Computed values

gaseous CO, name: carbon monoxide | ωB97M-V//ωB97X-D3(BJ) | C 2s character of the orbital vacated on vertical ionization 56 % | C 2p character of the orbital vacated on vertical ionization 32 % | O 2p character of the orbital vacated on vertical ionization 8 % | ionized-orbital character not attributable to occupied free-atom shells (vertical ionization) 4 % | RMS radius of the orbital vacated by vertical ionization 1.0 angstrom
gaseous HNC, name: hydrogen isocyanide | ωB97M-V//ωB97X-D3(BJ) | C 2s character of the orbital vacated on vertical ionization 51 % | C 2p character of the orbital vacated on vertical ionization 42 % | RMS radius of the orbital vacated by vertical ionization 1.0 angstrom